Simulation summary

| Formula | System | Functional | Remark | Result |
|---|---|---|---|---|
| interfacial Pt in the Cu(111)/Si₃N₄(0001) coincidence interface (beta polymorph of Si₃N₄) | 0.50 nm² of interface per solute atom, surface cell ratio 9:1, relative rotation 0°, residual Si₃N₄ strain -0.3% / -0.3% | r²SCAN | not checked against measurements; an idealized interface, with no sites tried inside the Si3N4; the conductor would break within itself first; the fracture surfaces are metastable | ΔE_seg (free surface) for a solute moving from a bulk Cu substitutional site onto the Cu fracture surface, negative if bound -0.03 eV |
| Ni at the Σ3 (111)[1-10] symmetric tilt grain boundary in fcc Cu | one solute atom per 0.66 nm² | r²SCAN | not checked against measurements | FS segregation energy with the solute in its most stable site on either fracture surface, substitutional site in bulk Cu as zero (negative = bound) 0.03 eV |
| Co at the coincidence interface of Cu(111) with two sheets of graphene | one solute atom per 0.66 nm², matched at 12:13 surface cells, rotated by 16.1°, graphene strained by -1.5% and -1.5% | r2SCAN+rVV10 | not checked against measurements; an idealized interface, with no sites tried inside the graphene | free-surface segregation energy from a substitutional site in bulk Cu (negative if bound) (solute on the graphene fracture surface) 3.61 eV |
| interfacial In in the coincidence cell of Cu(111) on Ta-terminated trigonal Ta₂N(0001) | 0.72 nm² of interface per solute atom, surface cell ratio 13:9, relative rotation 13.9°, residual Ta₂N strain -1.2% / -1.2% | r²SCAN | not checked against measurements; an idealized interface, with no sites tried inside the Ta2N; the conductor would break within itself first | E_seg,FS (solute, bulk Cu substitutional site to Ta₂N fracture surface, negative if bound) -1.04 eV |
| titanium segregated at the Cu(111)∥Ru(0001) coincidence interface | interfacial solute density of one atom per 0.72 nm², 13:12 surface cells in coincidence at 16.1°, ruthenium layer strained by -2.7% and -2.7% | r²SCAN | not checked against measurements; an idealized interface, with no sites tried inside the Ru; the conductor would break within itself first | ΔE_seg at the Ru fracture surface, referenced to the substitutional solute in bulk Cu (< 0 favors segregation) -0.82 eV |
| Cl at the coincidence interface of Cu(111) with bcc Ta(110) | interfacial solute density of one atom per 0.78 nm², 14:10 surface cells in coincidence at 10.2°, tantalum layer strained by 3.1% and -2.7% | r²SCAN | not checked against measurements; an idealized interface, with no sites tried inside the Ta; the conductor would break within itself first | ΔE_seg (free surface) for a solute moving from a bulk Cu substitutional site onto the Cu fracture surface, negative if bound -3.81 eV |
| Mn at the coincidence interface of Cu(111) with N-terminated WC-type TaN(0001) | one solute atom per 0.66 nm², matched at 4:3 surface cells, rotated by 30°, TaN strained by -0.6% and -0.6% | r²SCAN | not checked against measurements; an idealized interface, with no sites tried inside the TaN; the fracture surfaces are metastable | ΔE_seg (free surface) for a solute moving from a bulk Cu substitutional site onto the Cu fracture surface, negative if bound -0.14 eV |
| titanium at the coincidence-lattice interface between the (001) faces of Cu and TiN | 0.83 nm² of interface per solute atom, surface cell ratio 13:9, relative rotation 33.7°, residual TiN strain 1.5% / 1.5% | r²SCAN | not checked against measurements; an idealized interface, with no sites tried inside the TiN | ΔE_seg (free surface) for a solute moving from a bulk Cu substitutional site onto the Cu fracture surface, negative if bound 0.12 eV |
| Co at the Cu(111)/α-quartz SiO₂(0001) coincidence interface with O-terminated SiO₂ | 0.66 nm² of interface per solute atom, surface cell ratio 4:1, relative rotation 0°, residual SiO₂ strain 2.8% / 2.8% | r²SCAN | not checked against measurements; an idealized interface, with no sites tried inside the SiO2; the conductor would break within itself first; the bare oxygen-rich face may have a lower form | ΔE_seg (free surface) for a solute moving from a bulk Cu substitutional site onto the Cu fracture surface, negative if bound -0.14 eV |
| Sn at the Cu/α-Al₂O₃ coincidence phase boundary, (111) plane of Cu against the Al-terminated (0001) plane of α-Al₂O₃ | 0.72 nm² of interface per solute atom, surface cell ratio 13:4, relative rotation 13.9°, residual Al₂O₃ strain -4.2% / -4.2% | r²SCAN | not checked against measurements; an idealized interface, with no sites tried inside the Al2O3; the cell's two interfaces act on each other across the thin layer; the fracture surfaces are metastable | ΔE_seg (free surface) for a solute moving from a bulk Cu substitutional site onto the Cu fracture surface, negative if bound -1.83 eV |
| aluminum segregated at the Cu(111)∥C-terminated 3C-SiC(1̄1̄1̄) coincidence interface | 0.72 nm² of interface per solute atom, surface cell ratio 13:9, relative rotation 13.9°, residual SiC strain -1.4% / -1.4% | r²SCAN | not checked against measurements; an idealized interface, with no sites tried inside the SiC; includes a transfer of charge that parted faces wouldn't have | E_seg,FS (solute, bulk Cu substitutional site to SiC fracture surface, negative if bound) -1.66 eV |
| Mn segregated to the coincidence interface between Cu(111) and N-terminated wurtzite AlN(0001̄) | 0.72 nm² of interface per solute atom, surface cell ratio 13:9, relative rotation 13.9°, residual AlN strain -2.2% / -2.2% | r²SCAN | not checked against measurements; an idealized interface, with no sites tried inside the AlN; the fracture surfaces are metastable; the conductor would break within itself first | ΔE_seg (free surface) for a solute moving from a bulk Cu substitutional site onto the Cu fracture surface, negative if bound -0.50 eV |